1. clean (110) face of TiO2 in the rutile structure, Ti atom (in Cl3Ti; bonded to 3 Cl, and to 3 O of the surface) of the adsorbed product of the step TiCl4 → TiCl3* + Cl*, at a coverage of 0.87/nm²: r²SCAN ΔSCF on r²SCAN+rVV10 geometries (remark: not checked against measurements; the product may have lower forms; less sure for a transition metal in a compound) ΔE_B(Ti 2p3/2) relative to Ti bound to 4 Cl in TiCl4(g) -1.39 eV, initial-state term of ΔE_B(Ti 2p3/2) relative to Ti attached to 4 Cl in TiCl4 gas 0.22 eV, core-hole screening part of the Ti 2p3/2 CLS relative to Ti coordinated to 4 Cl in an isolated TiCl4 molecule -1.61 eV
2. TiN(111) with a full NH adlayer extending the nitrogen sublattice, surface Ti atom (bonded to 6 N, and to N of the adsorbate; 0.8 Å below the adsorbate-free surface's top heavy atom) beside adsorbed atomic N, at a coverage of 1.08/nm²: PBEsol ΔSCF on r²SCAN+rVV10 geometries (remark: its lab check passed, but had no case like this; an idealized termination; a bond of the surface opens) Ti 2p3/2 BE shift from the substrate signal 0.12 eV
3. bare C54-TiSi2(001), surface Ti atom (bonded to 8 Si, and to Cl and W of the adsorbate; level with the adsorbate-free surface's top heavy atom; one of 2 alike) beside reacted WCl5 (split into Cl4W (on Si and Ti) and Cl (on Ti)), coverage 0.64 per nm²: r²SCAN ΔSCF on r²SCAN+rVV10 geometries (remark: its lab check passed, but had no case like this; the thin slab distorts; the surface is metastable, as it has a lower form; other products may be lower) Ti 2p3/2 BE shift from the substrate signal 0.68 eV, Ti 2p3/2 initial-state shift vs. the substrate line 0.98 eV, relaxation contribution to the Ti 2p3/2 chemical shift with respect to the substrate peak -0.30 eV